At the r2SCAN meta-GGA level, HfTi₁₂ (space group P6̄) (non-spin-polarized) shows a density of 5.51 g/cm³, a cohesive energy of 4.80 eV/atom and a states at Fermi level of 0.74 per eV per atom.
At the r2SCAN meta-GGA level, Cs3Pt6Sn2Ge4 (space group Fmmm) shows a density of 8.32 g/cm³, an energy above competing phases of -7 meV/atom, a cohesive energy of 4.41 eV/atom and a states at Fermi level of 0.24 per eV per atom.